First-principles data

According to r2SCAN, Cl on O's site next to La on Al's site in alpha-Al2O3 [R-3c] (charge +1) (remark: such values missed their lab check, which had only other elements) has a defect-induced change in the 2p binding energy of one aluminum atom 2.5 Å from the center of the defect (initial-state model, relative to the perfect crystal) of 0.43 eV, a defect-induced change in the 2p binding energy of one aluminum atom 2.6 Å from the center of the defect (initial-state model, relative to the perfect crystal) of 0.42 eV and a defect-induced change in the 2p binding energy of one aluminum atom 3.1 Å from the center of the defect (initial-state model, relative to the perfect crystal) of 0.49 eV.